Simulation summary

MoO2Cl2 on Si(100)-(2×1) bearing a NH2–H pair on every dimer in the same-side (non-alternating) arrangement along the row, not dissociated, surface concentration 0.85E14 cm-2 by rev-vdW-DF2//r²SCAN+rVV10 (remark: not checked against measurements; at best metastable, as a reacted form is lower in r2SCAN+rVV10) → E_slab+ads − E_slab − E_ads,free -1.08 eV
H2S/α-quartz SiO2(0001) (9.7 F nm⁻²), not dissociated, surface concentration 0.70E14 cm-2 by RPA+rSE@PBEsol//r²SCAN+rVV10 (remark: not checked against measurements) → E_slab+ads − E_slab − E_ads,free -0.19 eV
CH3Br adsorbed on N-terminated ε-TaN(10-11) by optB88-vdW//rev-vdW-DF2 (remark: the same calculation in rev-vdW-DF2 missed its lab check) → chemisorption or physisorption energy (negative if bound) -1.33 eV, formation energy E_f with respect to gaseous CH4, HBr and H2 -0.59 eV
F2 adsorbed on hydroxylated m-HfO2(-111), 2.3 terminal + 2.3 bridging OH nm⁻², not dissociated, surface concentration 0.76E14 cm-2 by ωB97M-V//r²SCAN+rVV10 (remark: not checked against measurements; at best metastable, as a reacted form is lower in r2SCAN+rVV10) → E_slab+ads − E_slab − E_ads,free 0.02 eV
CpH adsorbed on Si-terminated Mo3Si(110) by rev-vdW-DF2 (remark: this method missed its lab check) → chemisorption or physisorption energy (negative if bound) -1.32 eV, ΔE_form (ref. CH4(g) and H2(g)) 4.68 eV
pyrrole adsorbed on amorphous Si2N2O with 1.7 NH2, 3.4 OH and 3.4 NH per nm², not dissociated, surface concentration 0.85E14 cm-2 by r²SCAN+rVV10 (remark: not checked against measurements; one small patch, and a learned potential made the glass; the surface is metastable, as it has a lower form) → E_slab+ads − E_slab − E_ads,free -0.69 eV
SiMe2(NMe2)2 adsorbed on Si0.5Ge0.5(100)-(2×1), with one Cl on each dimer atom, not dissociated, surface concentration 0.82E14 cm-2 by r²SCAN+rVV10 (remark: not checked against measurements; the gap nearly closes, so it's sensitive to the cell and method; one random arrangement of the alloy) → E_slab+ads − E_slab − E_ads,free -0.48 eV
H2 adsorbed on Ru(0001) precovered with 1.9 PhEt per nm², 1.59 nm² cell, PhEt: ethylbenzene by RPBE//rev-vdW-DF2 (remark: the same calculation in rev-vdW-DF2 missed its lab check on clean surfaces; an adsorbed state may be short-lived) → chemisorption or physisorption energy (negative if bound) -0.07 eV